DFT results

HSE06 hybrid DFT gives the neutral point defect V_Sn in BiSn₂Pd₉ (P4/mmm, tetragonal) (24-atom cell, μ_i = μ_i(pure element)) (remark: doubtful: it includes the strain energy of another functional's geometry) a formation energy E_f of 3.54 eV.
HSE06 hybrid DFT predicts that the neutral point defect V_Cl (1-fold site) in MnGe₂Cl₆ (C2/m, monoclinic) (27-atom cell, μ_i = μ_i(pure element)) (remark: doubtful: it includes the strain energy of another functional's geometry) has a formation energy E_f of 3.77 eV.
HSE06 hybrid DFT gives the neutral point defect Se_Hg in Ga₂HgSe₃Te (P1, triclinic) (35-atom cell, μ_i = μ_i(pure element)) a formation energy E_f of 1.93 eV.
HSE06 hybrid DFT predicts that the neutral point defect V_Bi in Bi₂CdRa₂ (Ibam, orthorhombic) (30-atom cell, μ_i = μ_i(pure element)) (remark: doubtful: it includes the strain energy of another functional's geometry) has a formation energy E_f of 2.37 eV.
r2SCAN+rVV10 predicts that the neutral point defect V_Bi in Bi₄Rh (C2/m, monoclinic) (Rh-rich limit, 30-atom supercell) (remark: doubtful: it includes the strain energy of another functional's geometry) has a formation energy E_f of 0.62 eV.
MACE-MPA-0 (machine-learned potential) predicts that a neutral Ge vacancy (site 2 of 8) in Sn3Ge4 (Cm) (42-atom cell, Sn-rich) has a formation energy E_f of 0.74 eV.
AM05 gives a neutral B-on-Ni antisite in Cr2NiB2 (P4/mbm) (40-atom cell, from the pure elements) (remark: doubtful: it includes the strain energy of another functional's geometry) a formation energy E_f of 0.98 eV.
DFT-LDA gives the neutral point defect V_Al (5-fold site) in Al₃ZnAg₄Sr₂ (P-4m2, tetragonal) (40-atom cell, μ_i = μ_i(pure element)) (remark: doubtful: it includes the strain energy of another functional's geometry) a formation energy E_f of 1.36 eV.
DFT-LDA gives the neutral point defect V_Hg in HgAg₂GeTe₄ (I-4, tetragonal) (32-atom cell, μ_i = μ_i(pure element)) a formation energy E_f of 1.02 eV.
HSE06 hybrid DFT predicts that a neutral Pd vacancy (site 1 of 4) in ZrPd9Sb2 (P4/mmm) (24-atom cell, from the pure elements) (remark: doubtful: it includes the strain energy of another functional's geometry) has a formation energy E_f of 2.32 eV.
DFT (PBEsol) predicts that neutral vanadium on the Pt site (site 2 of 3) in Ni₆Pt₅V (Immm, orthorhombic) (36-atom cell, μ_i = μ_i(pure element)) has a formation energy E_f of -1.18 eV.
MACE-MPA-0 (machine-learned potential) predicts that a neutral Zn vacancy (site 1 of 2) in K2Zn3O4 (C2/c) (36-atom cell, from the pure elements) has a formation energy E_f of 3.11 eV.
r2SCAN meta-GGA gives the neutral point defect V_Ta (site 1 of 2) in Ta₃ZrC₄ (Pmmm, orthorhombic) (32-atom cell, μ_i = μ_i(pure element)) (remark: doubtful) a formation energy E_f of 4.53 eV.
r2SCAN meta-GGA predicts that a neutral U vacancy in UCaO4 (R-3m) (24-atom cell, from the pure elements) has a formation energy E_f of 22.71 eV.
DFT (PBEsol) predicts that the neutral point defect Liᵢ in FeCsCl₄ (Pnma, orthorhombic) (24-atom cell, μ_i = μ_i(pure element)) has a formation energy E_f of -2.25 eV.
HSE06 hybrid DFT gives the neutral point defect Al_As (site 4 of 4) in Al₇GaAs₄Sb₄ (R3m, rhombohedral) (48-atom cell, μ_i = μ_i(pure element)) (remark: doubtful: it includes the strain energy of another functional's geometry) a formation energy E_f of 3.74 eV.
OFR2 gives the neutral point defect V_Sb (site 4 of 4) in ordered Ga₀.₂₅Al₀.₇₅Sb (Cc, monoclinic) (32-atom cell, μ_i = μ_i(pure element)) (remark: doubtful: it includes the strain energy of another functional's geometry) a formation energy E_f of 3.57 eV.
r2SCAN+D3(BJ) gives a neutral Te vacancy (site 1 of 2) in Sb4Te2Se (C2/m) (42-atom cell, from the pure elements) a formation energy E_f of 1.76 eV.
r2SCAN+D3(BJ)-ATM predicts that the neutral point defect V_Cd (site 4 of 7) in HgCd₇S₆Te₂ (P3m1, trigonal) (48-atom cell, μ_i = μ_i(pure element)) has a formation energy E_f of 1.98 eV.
r2SCAN meta-GGA predicts that the neutral point defect V_Nb (site 4 of 5) in MoNb₁₄Ta (P4/mmm, tetragonal) (32-atom cell, μ_i = μ_i(pure element)) has a formation energy E_f of 2.57 eV.
MS2 gives a neutral Sb-on-Te antisite (site 1 of 5) in TlGe3SbTe5 (Cm) (30-atom cell, from the pure elements) (remark: doubtful: it includes the strain energy of another functional's geometry) a formation energy E_f of 0.83 eV.
r2SCAN meta-GGA predicts that a neutral In vacancy (site 1 of 2) in In2GaAl3N6 (R3) (48-atom cell, from the pure elements) has a formation energy E_f of 5.89 eV.
HSE06 hybrid DFT predicts that a neutral As vacancy (site 4 of 7) in In4GaAl2As7 (Cm) (42-atom cell, from the pure elements) (remark: doubtful: it includes the strain energy of another functional's geometry) has a formation energy E_f of 3.26 eV.
r2SCAN+D3(BJ)-ATM gives the neutral point defect Mg_Zn (site 2 of 3) in ordered Mg₀.₅Zn₀.₅Se (Cm, monoclinic) (24-atom cell, μ_i = μ_i(pure element)) (remark: doubtful: it includes the strain energy of another functional's geometry) a formation energy E_f of -1.30 eV.